| Crystal | System | Method | Remark | d(O–Si) [Å] | Surface–adsorbate O–W bond length [Å] |
|---|---|---|---|---|---|
| (101) face of alpha-cristobalite SiO2 carrying 4.9 hydroxyls per square nanometre as single silanols | surface O atom (bonded to Si, and to W of the adsorbate; 0.1 Å above the adsorbate-free surface's top heavy atom) beside the adsorbed product of the step O-WF5* + BEt3 → O-WEtF4* + BEt2F (earlier: WF6 binds at O-H and loses F as HF), coverage 0.61 per nm² | r²SCAN+rVV10 | the product may have lower forms | 1.65 | 1.83 |